First-principles data

1. CaAgP (calcium silver phosphide) (P-62m, #189), Va_P^{0} defect (next to 6 Ag and 3 Ca), 27-atom cell, chemical potentials of the pure elements: DFT-PBEsol (remark: doubtful: it includes the strain energy of another functional's geometry) E_form 2.4 eV
2. PdSSe (P21/c, #14), (0 1 0)-oriented surface, 8.6-Å-thick slab: DFT-PBEsol IP 4.8 eV
3. CrO6Te (Pm, #6), 2D sheet, thickness 1 layer: DFT-PBE (remark: doubtful) IP 7.9 eV
4. Ge2Si2TiZr (C2, #5): PET-MAD-S 1.6 (machine-learned potential) formation energy from the elements -0.5 eV/atom
5. GeSi8Sn3 (P31m, #157): MACE-MPA-0 (machine-learned potential) polycrystalline shear modulus in the Voigt-Reuss-Hill approximation 32.44 GPa, isotropic Young's modulus in the Voigt–Reuss–Hill (VRH) scheme 84.21 GPa, ω_max(Γ) of the simulation cell 399.8 cm-1, excess enthalpy over a mechanical mixture of P3m1 SnGe3 and P3m1 SnSi3 4.046 meV atom⁻¹, Poisson's ratio (Hill) 0.298, empirical-model Hv 4.899 GPa
6. LiNiGa2 (Fm-3m), Ru substituting for Ni, 1 in 8: DFT-r2SCAN substitutional energy 0.1 eV
7. TaTe2 (tantalum telluride) (P63/mmc, #194), 2D sheet, thickness 1 layer: rSCAN density of states within about 0.2 eV of the Fermi energy 0.932 states/eV per atom
8. WMoCuAl5 intermetallic (P4/mmm, #123), Ni_Cu defect, 1 in every 4 substituted: DFT-PBE a-axis lattice constant 3.782 angstrom, c-axis length 8.247 angstrom, avg. dopant–NN distance (12 neighbors) 2.697 angstrom, ΔV/V (per-atom volumes) -0.278 %